When the (001) surface of Hg2As3I (C2/c) (4.2 Å film) is calculated with PBEsol (remark: doubtful: it includes the strain energy of another functional's geometry), the surface energy is 0.3 J/m2. When the (010) surface of HfSnO4 (Cmmm) (10.2 Å film) is calculated with PBEsol, the surface energy is 1.4 J/m2. When a (0001)-oriented surface of C40 CrSi$_{2}$ (P6$_{2}$22, no. 180) (8.4 Å thick layer) is calculated with LAK (remark: doubtful: it includes the strain energy of another functional's geometry), the surface energy is 1.9 J/m2. When a (100)-oriented surface of Ge2 Rh2 Y1 (I4/mmm, no. 139) (4.1 Å thick layer) is calculated with r2SCAN+rVV10, the surface energy is 1.9 J/m2. When a (11$\bar{2}$0)-oriented surface of Ga1 Li1 Se2 (R3m, no. 160) (8.1 Å thick layer) is calculated with PBE, the surface energy is 0.2 J/m2. When a (100)-oriented surface of o-HfO$_{2}$ (Pca2$_{1}$, no. 29) (7.8 Å thick layer) is calculated with RPBE (remark: doubtful: it includes the strain energy of another functional's geometry), the surface energy is 0.9 J/m2. We ran PET-OMat-S (machine-learned potential) on a (11$\bar{2}$0)-oriented surface of C1 Ge4 Si3 (R3m, no. 160) (5.6 Å thick layer) and found that its surface energy is 0.6 J/m2. When the (100) surface of In4GaP5 (Imm2) (4.1 Å film) is calculated with PBEsol, the surface energy is 0.6 J/m2.